Simulation summary

1. monoclinic BaSiP2 in C2/c: r2SCAN+rVV10 NN Si–P separation 2.24 angstrom, NN Ba–P separation 3.17 angstrom
2. monoclinic K2Sc2ZrS6 in C2/m: r2SCAN+rVV10 K 3p PDOS per atom integrated over occupied states 6.0, VBM-referenced center of mass of the occupied K 3p partial DOS -13.15 eV, Sc 3d PDOS per atom integrated over occupied states 1.6, Zr 4d PDOS per atom integrated over occupied states 2.5, S 3p PDOS per atom integrated over occupied states 4.9, VBM-referenced center of mass of the occupied S 3p partial DOS -2.00 eV
3. tetragonal Cs2HgSBr6 in I4/mmm: r2SCAN+rVV10 enthalpy of formation -1.00 eV atom⁻¹
4. trigonal RbMnCrF6 in P312: r2SCAN+U saturation magnetic polarisation J_s 0.61 T